Within RPBE ΔSCF on r2SCAN+rVV10 geometries, a Si atom (bonded to 3 O and C) of gaseous trimethoxy(methyl)silane (SiMe(OMe)3) (isolated molecule) is found to have a Si 2p3/2 BE (vs. E_vac, one-point calibration to experiment) of 107.15 eV and a Si 2p3/2 binding energy shift relative to Si bonded to 4 H in gas-phase SiH4 of 0.05 eV.